Calculated properties

compound & space group & case & method & result \\
\hline
cristobalite-like germanium diselenide & I-42d & Au at the Ge position & r2SCAN+rVV10 & nearest-neighbor Au-Se distance (charge state -1) 2.50 angstrom; off-center distance of the Au dopant, charge state -1 0.04 angstrom; nearest-neighbor Au-Se distance (charge state -2) 2.53 angstrom; off-center distance of the Au dopant, charge state -2 0.09 angstrom; nearest-neighbor Au-Se distance (charge state -3) 2.45 angstrom; off-center distance of the Au dopant, charge state -3 0.81 angstrom \\
hexagonal cadmium selenide & - & Au at the Cd position & r2SCAN+rVV10 & nearest-neighbor Au-Se distance (charge state 0) 2.57 angstrom; off-center distance of the Au dopant, charge state 0 0.07 angstrom \\